{"compound": "Ca4Cu3Zn", "space_group": "Pmm2", "method": "SevenNet-0 (machine-learned potential)", "formation energy [eV/atom]": -0.2}
{"compound": "MgCdS2", "space_group": "No. 26", "method": "SevenNet-l3i5 (machine-learned potential)", "formation energy [eV/atom]": -1.0}
{"compound": "Sc2In3YP6", "space_group": "No. 156", "method": "SCAN", "remark": "doubtful: it includes the strain energy of another functional's geometry", "formation energy [eV/atom]": -0.8}
{"compound": "Zn2SiAs3", "space_group": "No. 8", "method": "PBEsol", "remark": "doubtful: it relaxed to a cell whose proportions differ from the given one's by over 8%", "formation energy [eV/atom]": -0.1}
{"compound": "Mn7Fe2O6", "space_group": "No. 12", "method": "r2SCAN+rVV10", "remark": "doubtful: it includes the strain energy of another functional's geometry", "formation energy [eV/atom]": -1.3}
{"compound": "Ta2ZrS2Se4", "space_group": "No. 156", "method": "MS0", "remark": "doubtful: it includes the strain energy of another functional's geometry", "formation energy [eV/atom]": -1.0}
{"compound": "CeFeGe2", "space_group": "No. 63", "method": "optB86b-vdW", "remark": "doubtful: it includes the strain energy of another functional's geometry", "formation energy [eV/atom]": -0.5}
{"compound": "Zn6S5Se", "space_group": "No. 157", "method": "PET-OMat-S (machine-learned potential)", "formation energy [eV/atom]": -0.8}